Simulation summary

Task: estimate the r2SCAN+rVV10 result for the reaction SiHCl3 → SiCl3* + H* on dried non-crystalline SiO2 featuring exposed, strained Si sites and free OH groups at an areal density of 1.4 nm⁻² (supercell area of 1.45 nm²) (remark: one patch of a glass that a learned potential made; the slab has a lower form).
Answer: H–Si separation at the saddle point for the bond that forms 1.78 Å, Si–O separation at the saddle point for the bond that forms 2.21 Å, Si–O separation at the saddle point for the bond that breaks 1.77 Å and lower bound on the saddle-point imaginary frequency 139 1/cm